First-principles data

Task: estimate the PET-OMat-S (machine-learned potential) result for rhombohedral Ge3Si3N8 (R-3m) (+2.4% strain applied along the [1-100] axis).
Answer: strain energy 8.295 meV/atom and uniaxial stress (tension positive) 11.64 GPa

Task: estimate the PET-OMat-S+D3(BJ) (machine-learned potential) result for trigonal molybdenum sulfoselenide (P-3m1) (under biaxial strain of +1.6% in the (0001) plane).
Answer: strain energy 7.058 meV/atom and direction-averaged in-plane stress σip (positive for tension) 3.681 GPa

Task: estimate the PET-OMAD-S (machine-learned potential) result for cubic Au2Pb (Fd-3m) (under biaxial strain of +0.8% in the (001) plane).
Answer: strain energy 0.197 meV/atom and direction-averaged in-plane stress σip (positive for tension) 0.229 GPa

Task: estimate the DFT (PBE) result for rhombohedral SiGe (R3m) (under biaxial strain of -0.5% in the (0001) plane).
Answer: strain energy 0.647 meV/atom and direction-averaged in-plane stress σip (positive for tension) -0.920 GPa

Q: What does PET-MAD-S 1.6 (machine-learned potential) give for a sheet of MoReS2Se2 (in-plane εxx = εyy = -0.75%)?
A: The strain energy is 1.277 meV/atom and the average in-plane stress (tensile positive) is -0.928 N/m.

Q: What does SevenNet-0 (machine-learned potential) give for wurtzite indium monoarsenide (P6_3mc) ((0001)-plane biaxial strain: +1%, cell clamped out of plane)?
A: The strain energy is 1.647 meV/atom and the direction-averaged in-plane stress σip (positive for tension) is 0.861 GPa.

Task: estimate the vdW-DF result for In3GaTe4 (I422) (+2.25% biaxial strain in the (001) plane).
Answer: strain energy 4.235 meV/atom and direction-averaged in-plane stress σip (positive for tension) 0.727 GPa

Q: What does Stillinger-Weber (force field) give for monoclinic Cd3HgTe4 (Pm) (+3% strain applied along the [010] axis)?
A: The strain energy is 4.580 meV/atom and the uniaxial stress (tension positive) is 1.443 GPa.

Task: estimate the DFT-LDA result for hexagonal H2CdO2 (under biaxial strain of -1.6% in the (0001) plane).
Answer: strain energy 2.478 meV/atom and direction-averaged in-plane stress σip (positive for tension) -2.807 GPa

Q: What does DFT (PBEsol) give for orthorhombic Ti2SiGe (Pmma) (under biaxial strain of +2% in the (010) plane) (remark: doubtful)?
A: The strain energy is 3.740 meV/atom.

Task: estimate the DFT (PBE) result for cubic red copper oxide (Pn-3m) (under biaxial strain of +1.2% in the (111) plane).
Answer: strain energy 0.510 meV/atom and direction-averaged in-plane stress σip (positive for tension) 0.570 GPa

Task: estimate the EAM (force field) result for hexagonal close-packed titanium (+0.75% strain applied along the [0001] axis).
Answer: strain energy 0.425 meV/atom and uniaxial stress (tension positive) 1.011 GPa

Task: estimate the DFT (r2SCAN) result for LaSO (Cmce) (-1.5% biaxial strain in the (001) plane).
Answer: strain energy 4.903 meV/atom and direction-averaged in-plane stress σip (positive for tension) -2.638 GPa

Task: estimate the MACE-MPA-0 (machine-learned potential) result for Pb6SnSe7 (I4/mmm) (+1% uniaxial strain along [001]).
Answer: strain energy 0.845 meV/atom and uniaxial stress (tension positive) 0.887 GPa

Q: What does GFN1-xTB (tight binding) give for In4Al3P3As4 (R3m) (+0.5% biaxial strain in the (0001) plane)?
A: The strain energy is 0.410 meV/atom and the direction-averaged in-plane stress σip (positive for tension) is 0.526 GPa.

Task: estimate the DFT (PBE) result for a sheet of WPCl (in-plane εxx = εyy = +2%).
Answer: strain energy 8.822 meV/atom and average in-plane stress (tensile positive) 2.379 N/m